DFT results

When intermetallic ZrCu4Ag (No. 216) is calculated with r2SCAN, the formation energy is -0.16 eV per atom.
When Ba3Te4O11 (No. 2) is calculated with HSE06, the theoretical band gap is 4.45 eV.